Computed values

Sc₃GeTe₂ in Fddd, no. 70
functional: r²SCAN+rVV10
B0: 73 GPa

Mg3SeS2 in P-3m1
functional: DFT-HSE06
calculated smallest valence-to-conduction band separation at the same k-point: 3.87 eV
calculated band gap in the presence of spin-orbit coupling: 2.79 eV
theoretical density: 3.24 g/cm3
ΔE vs. competing phases: 17 meV per atom

Ag5Hg in Cmmm, (131) surface
functional: r²SCAN+rVV10
electron work function: 4.53 eV

Sb₂AsS₂ in C2/m, no. 12
functional: r²SCAN with spin-orbit coupling
Eg (r2SCAN+SOC): 0.34 eV

Hf₃Si₂ (hafnium silicide) in P4/mbm, no. 127, dilute-limit Mg incorporation
functional: DFT-r2SCAN
magnesium heat of solution: 0.42 eV
Mg solution enthalpy at saturation: 0.42 eV
ΔV_rel(Mg): -0.9 Å³
Mg–vacancy binding energy: 0.49 eV

BaZnO2 in Cmcm
functional: DFT-r2SCAN
total magnetic moment per atom: 0.00 Bohr magnetons per atom

intermetallic TbMgGa (112̄1) surface in P6̄2m, no. 189
functional: the study of a molecule's splitting in DFT (r²SCAN, on a path from the gas that only a learned potential relaxed)
remark: on the TbGa side of (11−21)
H₂ dissociation barrier starting from the gas-phase molecule at the r2SCAN level: 0 eV

Co₄GaGe₃ (cobalt gallium germanide) in R3, no. 146, (011̄2) face
functional: RPBE
surface energy σ: 1.19 J/m2